Simulation summary

Calculations on an O atom (bonded to 3 Ga; 2.83 Å from the defect) at an O vacancy holding one H (charge +1; as H on metal; the missing O was bonded to 2 Ga and 1 Zn; nearest metals Ga at 1.9 Å, Zn at 2.4 Å, Ga at 2.9 Å, Ga at 3.0 Å and In at 3.5 Å) in amorphous InGaZnO4 with r²SCAN (remark: not checked against measurements; a learned potential made the glass; without the cell's charged background, about 0.2 eV higher per unit of positive charge; with the core hole its sign may differ) yield an initial-state ΔBE(O 1s) vs. the O mean in the defect-free film of 0.08 eV and an O 1s binding energy shift without final-state effects, relative to the same atom in the absence of the defect of -0.05 eV.